First-principles data

Compound & Symmetry & System & Method & Remark & Result \\
\hline
a-HfO₂ (6.7 OH/nm²) & - & MoCl5 adsorbed on a full inhibitor layer of ethanol (bound by EtOH + OH* → C2H5O* + H2O; 5.9 per nm²), surface cell area 1.19 nm², p = 10 Pa & transition-state theory on rev-vdW-DF2//r²SCAN+rVV10 & not checked against measurements; one patch of a glass that a learned potential made; with estimated vibrations & log10 of the equilibrium fractional coverage by the intact molecule, ignoring reactions (400 °C) -8.9 \\
Ir on free-standing pristine graphene under +6% biaxial strain (tensile) & - & - & RPBE on r²SCAN+rVV10 geometries & the same calculation in r2SCAN+rVV10 missed its lab check & binding energy (at its deepest site, against the free atom, positive if bound) 1.16 eV; energy relative to the free atom (at the transition state for passing through) 1.61 eV \\
H-terminated Si(100)-(2×1) (one H per dimer atom) & - & etch step (*Si)2(*SiH)SnF + HF(g) → (*Si)2SnF2 + *SiH2 (HF breaking the Sn-Si dimer bond; Sn in place of the reacting Si atom), periodic slab with a lateral area of 1.18 nm² & RPBE//r²SCAN+rVV10 & not checked against measurements & adsorption energy before reaction (negative if bound) -0.25 eV; reaction energy (from the separated reactants to the product) -0.07 eV \\
reaction Ni(CH2CHCH2)Cp(g) + 2 SiH4(g) → NiSi2(s) + CpH(g) + CH3CHCH2(g) + 3 H2(g) & - & - & ωB97M-V with measured sublimation enthalpies and rev-vdW-DF2's formation energy of the solid & this method missed its lab check & reaction enthalpy at 298 K -2.93 eV \\
rhombohedral GeTe & - & Kᵢ defect & HSE06 & the carriers may be the host's own; a lower state may be missing; the guest may have taken a host atom's site; a further charge may be stable; this method missed its lab check & only stable charge 1 e \\
Co adatom on Cu(110) & - & - & RPBE & the same calculation in r2SCAN+rVV10 missed its lab check on barriers & hopping diffusion barrier in the easiest direction 0.300 eV; hopping diffusion barrier in the second easiest direction 1.298 eV; barrier for exchange with a surface atom 0.255 eV \\
monoclinic (P21/c) ZrO2 with Ce on 12.5% of the cation sites & - & clamped to the polar phase's (001) plane at 0% biaxial strain, in its own lowest orientation, one quasi-random Zr28Ce4O64 cell & HSE06 on r²SCAN+rVV10 geometries & not checked against measurements & calculated band gap (counting any defect levels) 4.06 eV \\
the reaction Al(iPr-amd)Cl* → Al(iPr-amd)* + Cl* on Al/Co-terminated CoAl(110) & - & iPr-amd: N,N'-diisopropylacetamidinate & optB88-vdW//rev-vdW-DF2 & this method puts whole depositions too far uphill; the program warned about an electronic state & reaction energy (each species adsorbed separately) -0.06 eV \\
interstitial H near the strained-Si₀.₅Ge₀.₅/Si(001) interface (pseudomorphic) & - & 1.4 Å into Si, measured from interface 1, 2 Si bonds (q = +1), 1 Si bonds (q = -1) & HISS & one site in one model; the same calculation in HSE06 missed its lab check & effective correlation energy U (charge 0) -0.47 eV \\
W/o-Hf₀.₅Zr₀.₅O₂/W stack in short circuit ((001)-oriented Pca2_1 film, (110)-oriented metal) & - & abrupt-interface single-domain slab with 8 cation planes, ordered cation arrangement, film lattice imposed in plane on bcc W, zero of polarization at cubic fluorite, 1/6 O inserted at the top interface per topmost cation, P toward the bottom electrode & PBEsol on r²SCAN+rVV10 geometries & not checked against measurements & shift of the top interface's electron barrier from the stoichiometric interface's -0.02 eV \\
rutile SnO₂ & P4₂/mnm & Rh(Sn) defect & DD-RSH-CAM & - & distance from the Rh atom to its nearest neighbour, O (charge +2) 1.92 Å; displacement of the Rh atom from the lattice site (charge +2) 0.11 Å; distance from the Rh atom to its nearest neighbour, O (charge +1) 1.94 Å; displacement of the Rh atom from the lattice site (charge +1) 0.00 Å; distance from the Rh atom to its nearest neighbour, O (charge 0) 1.98 Å; displacement of the Rh atom from the lattice site (charge 0) 0.00 Å \\
CsCl-type OsAl(110) carrying a lone O adsorbate in every surface cell & - & in-plane cell area 102 Å² & PBEsol + Boltzmann transport & the same calculation in r2SCAN missed its lab check on pure metals; the bare face reconstructs in this cell & diffuseness 1 - p of electron scattering (share of drift momentum lost, 0 if specular) 0.696; added resistivity times thickness per surface of a thick film (averaged over current directions) 7.55 μΩ cm nm; added resistivity times thickness per surface of a thick film (current along [001]) 3.25 μΩ cm nm; added resistivity times thickness per surface of a thick film (current along [1-10]) 11.88 μΩ cm nm; diffuse-scattering cross-section per defect 12.0 Å²; rise in resistivity times thickness over the clean surface's, scaled to one defect per nm² 1.30 μΩ cm nm \\
cubic Rh & Fm3̄m & Cl bound to a monovacancy, equilibrated vacancies, P_HCl = P_H₂ = 1 bar, provided no compound phase forms & r²SCAN+rVV10 on rescaled r²SCAN geometries & not checked against measurements & log10 of the solubility in Cl atoms per host atom (100 °C) -52.1; log10 of the solubility in Cl atoms per host atom (400 °C) -30.4; log10 of the solubility in Cl atoms per host atom (800 °C) -20.2 \\
pair of neutral Fe and Cd atoms in vacuum & - & lowest state found, referenced to the free atoms & scalar-relativistic PBE0 & not checked against measurements & interaction energy (0.7 Å apart) 585.6 eV; interaction energy (0.8 Å apart) 348.9 eV; interaction energy (0.9 Å apart) 219.6 eV; interaction energy (1 Å apart) 142.8 eV; interaction energy (1.1 Å apart) 93.68 eV; interaction energy (1.2 Å apart) 62.25 eV \\
PF(a) → F(a) + P(a) dissociation step on the Ru(0001) facet & - & - & harmonic transition-state theory on r²SCAN+rVV10//rev-vdW-DF2 & the same calculation in rev-vdW-DF2 missed its lab check on barriers & log10 of the forward rate constant in s⁻¹ (200 °C) 3.0; log10 of the forward rate constant in s⁻¹ (300 °C) 4.8; log10 of the forward rate constant in s⁻¹ (400 °C) 6.0; log10 of the backward rate constant in s⁻¹ (300 °C, per site at unit coverages) 4.2 \\
a free-standing (111) film of 5 cation layers cut from monoclinic (P21/c) Hf0.5Zr0.5O2 & - & Hf and Zr in alternate planes, with 1 HF taken up on each face per 49 Å² cell & PBEsol on r²SCAN+rVV10 geometries & not checked against measurements & surface energy (mean of both faces, relative to the crystal and free HF at 0 K) 0.65 J/m²; energy relative to the bulk monoclinic (P21/c) phase and free HF at 0 K 198.5 meV per cation; energy change from the bare film (per HF taken up, negative if favorable) -2.111 eV \\
gaseous CH3C≡CH⁺ & - & doublet, cation of: propyne & ωB97X-D3(BJ) & - & Hirshfeld charge on the CH group 0.40 e; Hirshfeld charge on the C atom that bears no H 0.20 e; Hirshfeld charge on the CH3 group 0.40 e; Hirshfeld spin population on the CH group 0.53; Hirshfeld spin population on the C atom that bears no H 0.35; Hirshfeld spin population on the CH3 group 0.12 \\
amorphous In-Zn oxide (In:Zn = 2:1) & - & In atom (bonded to 6 O; 3.68 Å from the defect) at an O vacancy holding two H (charge 0; as two H on metals; the missing O was bonded to 4 In; nearest metals In at 2.1 Å, In at 2.2 Å, In at 2.7 Å, In at 3.0 Å and In at 3.5 Å) & r2SCAN & not checked against measurements; a learned potential made the glass; the structure isn't a minimum in HSE06; with the core hole its sign may differ & initial-state In 1s binding-energy shift (relative to its element's mean in the defect-free film) -0.05 eV; initial-state In 1s binding-energy shift (relative to the same atom without the defect) -0.09 eV \\
bare RuAl (110) substrate & - & surface Al atom (bonded to 6 Ru and 2 Al, and to O of the adsorbate; 0.1 Å above the adsorbate-free surface's top heavy atom) beside intact adsorbed acetylacetone (enol), coverage 1.00 × 10¹⁴ cm⁻² & RPBE ΔSCF on r²SCAN+rVV10 geometries & its lab check passed, but had no case like this; its calibration, in a metal, may not carry over & core-level Al 2p3/2 binding energy (from the Fermi level, calibrated to one measured line) 72.42 eV \\
amorphous gallium zinc oxide with an atomic Ga:Zn ratio of 1:2 & - & Zn atom (neighbours O at 1.90, 1.95 and 1.99 Å; nearest metal Zn at 2.67 Å; 1.75 Å from the defect) with the most spin in its sphere at an O vacancy (charge +1; the missing O was bonded to 4 Zn; nearest metals Zn at 1.7 Å, Zn at 1.7 Å, Zn at 2.2 Å, Zn at 3.2 Å and Zn at 3.3 Å) & r2SCAN & not checked against measurements; a learned potential made the glass; the structure isn't a minimum in HSE06; the isotropic part lacks core polarization; this form is never the stable one in HSE06 & isotropic ⁶⁷Zn hyperfine coupling 289 MHz; principal ⁶⁷Zn hyperfine value (smallest in size) 274 MHz; principal ⁶⁷Zn hyperfine value (middle in size) 278 MHz; principal ⁶⁷Zn hyperfine value (largest in size) 313 MHz \\
Cu(CH₃N(CH₃)CHCH(CH₃)O)(dmap) + H₂ product channel of the gas-phase Cu(dmap)2 + H reaction & - & dmap: 1-dimethylamino-2-propoxide & ωB97M-V//ωB97X-D3(BJ) & - & Eckart tunneling factor at the highest transition state (100 °C) 1.2; Eckart tunneling factor at the highest transition state (200 °C) 1.1; Eckart tunneling factor at the highest transition state (300 °C) 1.1; Eckart tunneling factor at the highest transition state (400 °C) 1.1 \\
transition state of the gas-phase ligand exchange Ru(Me-amd)2(CO)2 + SiH2Cl2 → Ru(Me-amd)Cl(CO)2 + SiH2ClN(C(CH3)(NCH3))(CH3) & - & singlet path; Me-amd: N,N'-dimethylacetamidinate & ωB97X-D3(BJ) & - & Si-N distance (forming bond) 1.81 Å; Si-N Mayer bond order (forming bond) 0.79 \\
bare TiN(100) versus amorphous SiO2 with 4.1 OH per nm² & - & initial uptake of WF6 after the inhibitor butanethiol (100 Pa; a full layer wherever it stays), precursor at 10 Pa & transition-state theory on r²SCAN+rVV10 (no better than guessing on published processes) & this method missed its lab check on sticking probabilities; first steps on ideal surfaces, not a film's selectivity; one patch of a glass that a learned potential made; the slab has a lower form; this approach missed its lab check on selectivity; uptake on TiN(100) may be too high & log10 of the uptake rate on TiN(100) over that on SiO2 (250 °C) -10.0 \\
cubic Ta & Im3̄m & under (110)[001] shear, all other stress components relaxed & PBEsol & not checked against measurements; in r2SCAN an instability sets in before the peak & engineering shear strain at the peak stress 35 % \\